1. L10 NiPt (1 1 0) surface (P4/mmm, No. 123), 7.7 Å thick film: DFT (PBE) mean nearest-neighbor separation 2.592 Å, vertical distance between the film's topmost and bottommost nuclei 5.699 Å, shortest interatomic contact 2.579 Å